Calculated properties

Compound, Space group, Theory, Result
tetragonal FeRh5Pd2, "I4/mmm, #139", r2SCAN + SOC, Fe orbital moment for magnetization along the c axis 0.054 Bohr magnetons; Pd orbital moment for magnetization along the c axis 0.020 Bohr magnetons; orbital magnetic moment of iron with spins along [110] 0.058 Bohr magnetons; orbital magnetic moment of palladium with spins along [110] 0.017 Bohr magnetons
tetragonal VFe5Al2, "I4/mmm, #139", r2SCAN + SOC, Al orbital moment for magnetization along the c axis -0.003 Bohr magnetons; Al orbital moment for magnetization along the a axis -0.002 Bohr magnetons